Computed values

When dissociation of adsorbed HCHO into HCO* and H* on Al-terminated Ni2Al3(10-11) is calculated with r2SCAN+rVV10//rev-vdW-DF2 (remark: not checked against measurements), the ΔE_r (each adsorbed species calculated separately) is -0.37 eV.
When wurtzite ZnO alloyed with Li and B at 4.17% and 4.17% of the cation sites, respectively (stress-free, one quasi-random Zn44Li2B2O48 cell, uniform polarization reversal through the layered hexagonal structure) is calculated with r2SCAN+rVV10 (remark: this method missed its lab check; real films switch at far lower fields), the forward-switching intrinsic E_c, from the steepest gradient of the energy–polarization path is 21.0 MV/cm and the intrinsic coercive field from max. dE/dP along the path, backward switching is 20.2 MV/cm.
We ran LAK on r2SCAN geometries on ZnSe (F-43m) with Li on 1.56% of the Zn sites (3.4×10²⁰ cm⁻³) (periodic array of neutral dopants, at the undoped r2SCAN lattice, no spin-orbit coupling) (remark: not checked against measurements) and found that its depth of the Fermi level below the VBM is 0.086 eV and its Fermi level position below the conduction band minimum is 2.422 eV.
We ran ωB97M-V//r2SCAN+rVV10 on WCl5 adsorbed on GaN(0001), with OH on three in four of the top Ga atoms and H2O on the rest (coverage 0.95 per nm², intact) (remark: not checked against measurements; the slab has an unscreened polarization field; the surface is metastable, as it has a lower form; at best metastable, as a reacted form is lower in r2SCAN+rVV10; a bond of the surface opens) and found that its E_ad (negative values indicate attraction to the surface) is -2.02 eV.
When an O atom (bonded to 2 In and 2 Zn at 1.96 to 2.24 Å) in amorphous In-Zn oxide (In:Zn = 1:5) (defect-free, quenched sample 3) is calculated with r2SCAN with semicore states (remark: such values missed their lab check; a learned potential made the glass), the ¹⁷O quadrupole coupling constant (C_Q) is 2.45 MHz.
We ran RPBE//r2SCAN+rVV10 on the etch step F(g) → F (on the site's own C), with the surface's C-C parted (the first reaction of F• near the C-C back bond of (*C)2(*CF)CF) on diamond(100)-(2×1):F, one F on each dimer atom (1.01 nm² cell) (remark: r2SCAN+rVV10 missed its lab check on barriers; another bond may react more easily; semilocal DFT tends to lower or remove radicals' barriers) and found that its E_a from the adsorbed state is 2.93 eV, its energy of the transition state relative to the isolated reactants is 2.92 eV and its reverse barrier is 0.75 eV.
When the band of the Si-N stretch of NH2 bonded to Si (mixed with the motion of the slab's own bonds; 4 modes per cell) at the reacting site after the step Mo(CO)6 → Mo(CO)5* + CO on β-Si3N4(0001) with surface densities of 6.0 nm⁻² for NH2 and 6.0 nm⁻² for NH (1.5 nm² cell) is calculated with r2SCAN+rVV10 (remark: such values missed their lab check in r2SCAN+rVV10; the product may have lower forms), the intensity-weighted harmonic frequency ΣI_iω_i/ΣI_i is 849 cm-1 and the harmonic vibrational frequency upon H-to-D isotopic substitution is 808 cm-1.
We ran r²SCAN on Al on Hf's site next to Ba on Hf's site in monoclinic HfO2 in P21/c (charge -3) (remark: such values missed their lab check, which had only other elements) and found that its initial-state Hf 4f BE shift vs. pristine bulk (one atom, 2.9 Å from defect center) is -0.59 eV and its initial-state Hf 4f BE shift vs. pristine bulk (one atom, 3.0 Å from defect center) is -0.97 eV.